Computed values

Compound & Space group & Theory & Result \\
\hline
Na$_{3}$Li$_{2}$Fe$_{3}$Zr$_{2}$Ti$_{2}$O$_{15}$ & P321 & DFT-r2SCAN & volume 11.1 Å³/atom \\
Heusler Co$_{2}$FeGe (111) & Fm$\bar{3}$m & DFT-r2SCAN & work function 4.68 eV \\